Simulation summary

With transition-state theory on r2SCAN+rVV10 (no better than guessing on published processes), we obtain for the initial uptake of GeCl4 with no inhibitor on bare Si(100), with buckled dimers (p(2×2)) versus dried amorphous SiO2, with strained, exposed Si and 1.4 free OH per nm² (precursor at 10 Pa) (remark: this method missed its lab check on sticking probabilities; first steps on ideal surfaces, not a film's selectivity; one patch of a glass that a learned potential made; the limits are for a further step that takes 1 s or no time; the slab has a lower form; this approach missed its lab check on selectivity; uptake on bare Si may be too low) a lower bound on log₁₀ of the uptake rate on bare Si relative to that on dried SiO2 (T = 400 °C) of 2.8, a lower bound on log₁₀ of the uptake rate on bare Si relative to that on dried SiO2 (T = 500 °C) of 2.5, a lower bound on log₁₀ of the uptake rate on bare Si relative to that on dried SiO2 (T = 600 °C) of 2.4, a high end of the range of log10 uptake rate ratios for bare Si over dried SiO2 at 400 °C of 6.6, a high end of the range of log10 uptake rate ratios for bare Si over dried SiO2 at 500 °C of 6.1 and a high end of the range of log10 uptake rate ratios for bare Si over dried SiO2 at 600 °C of 5.5. Calculations on the etch step *CuF + *F → CuF2(g) (the Cu is an adatom, and takes F from the terrace) on Cu(111) with 4.6 F per nm² on its terrace (0.88 nm² cell) with RPBE//r2SCAN+rVV10 (remark: not checked against measurements) yield an Ea from the initial state of the path of 0.12 eV and a reverse barrier from the adsorbed products of 0.68 eV. With rev-vdW-DF2, we obtain for the reaction Ir(C2H4)2(acac)* + O* → Ir(CH3C(O)CC(CH3)O)(C2H4)2* + OH* on Ir(111) (acac: acetylacetonate) (remark: this method missed its lab check; the barrier may be too low, as DFT didn't follow the whole path) an ETS − EIS, with the reactants adsorbed separately as the initial state of 1.45 eV. With LAK, we obtain for Nb on Al's site in a stack of amorphous Al2O3 between Mo(110) electrodes (2.4 Å from the electrode's outer plane at interface 1, at a site bonded to 4 O, 8.9×10¹³ per cm²) (remark: one site in one model; includes another atom's leaving its site) a ΔN_Bader of the electrode due to the defect (positive for electrons gained) of 0.34 and a Bader charge on Nb of 2.06 e. With r2SCAN+rVV10//rev-vdW-DF2, we obtain for the reaction CoH(PF3)3* → Co(PF3)3* + H* on Co/Si-terminated CoSi(100) (remark: the same calculation in rev-vdW-DF2 missed its lab check; the energy of spin polarization is rev-vdW-DF2's; the slab's lower magnetic state isn't used) an Ea from the adsorbed reactant of 0.28 eV. With RPBE ΔSCF on r2SCAN+rVV10 geometries, we obtain for an N atom (in H3N2; bonded to H and N, and to 2 Mo of the surface) of the adsorbed product of the step N2H4 → NHNH2* + H* (N2H4 dissociates at a bond to H) on clean Mo(110) (adsorbate coverage of 0.89 per nm²) (remark: the product may have lower forms) a N 1s binding energy (referenced to the Fermi level, calibrated to one measured line) of 399.27 eV. Calculations on H interstitial in amorphous In-Ga-Zn-O (In:Ga:Zn = 1:3:6) (sample #8, 154 atoms) with DD-PBE0 (remark: a learned potential made the glass; the activation energy is too high, to judge by measurements) yield a macroscopic migration barrier, highest saddle on the easiest long-range path minus deepest-site energy, q = +1 of 1.29 eV. Calculations on the reaction [C4H9O3P]H* + MoCl5 → [C4H9O3P]MoCl4* + HCl at a full inhibitor layer of butylphosphonic acid (bound by BuPO3H2 + OH* → PC4H10O3* + H2O; 5.6 per nm²) on OH-covered Cu2O(100) (5.6 bridging OH per nm²), a model for native Cu oxide (A = 1.43 nm², P = 10 Pa) with transition-state theory on r2SCAN+rVV10 (remark: not checked against measurements; from a constrained structure, not a true saddle; the adsorbed precursor is ionized, so this holds only at about one per cell; the final products' energy is unknown; with estimated vibrations) yield a log10 of the site-normalised net rate (s⁻¹) at 250 °C, parallel reactions not considered of -36.7, a log10 of the site-normalised net rate (s⁻¹) at 400 °C, parallel reactions not considered of -28.4 and a log10 of the site-normalised net rate (s⁻¹) at 550 °C, parallel reactions not considered of -23.2. With rev-vdW-DF2, we obtain for Ir_5/α-cristobalite SiO2(101), F coverage 4.9 per nm² (unreacted on the surface) (remark: the same calculation in r2SCAN+rVV10 missed its lab check; a lower flat form between the capping groups may have been missed; the flat form may be barely stable, or a saddle; the flat form isn't level) an energy of the heaped or upright form less the flat-lying form of -1.05 eV. With r2SCAN with semicore states, we obtain for an O atom (bonded to 3 Ga at 1.81 to 1.88 Å) in Ga2O3 in the amorphous state (defect-free quenched configuration #3) (remark: such values missed their lab check; a learned potential made the glass) a nuclear quadrupole coupling constant C_Q of ¹⁷O of 5.29 MHz. With HSE06 at r2SCAN's lattice, we obtain for O on C's site next to O on C's site in 4H-SiC (space group P63mc) (4H polytype, charge 0, C1 symmetry) an average O–Si bond length (2 bonds) for the defect O atom closer to its nearest Si of 1.687 angstrom and a mean bond length d_O–Si over 2 bonds of the defect O whose shortest bond to Si is the longer of the two of 1.807 angstrom. With optB88-vdW//rev-vdW-DF2, we obtain for the reaction NH3* + F* → NH2* + HF* on Rh(111) precovered with 6.0 N per nm² (simulation cell of 1.01 nm² in the surface plane) (remark: not checked against measurements; the layer rearranges into a lower form than its reference; the layer has a lower arrangement that the search missed) a surface reaction energy ΔE, each adsorbate in its own cell of 0.53 eV.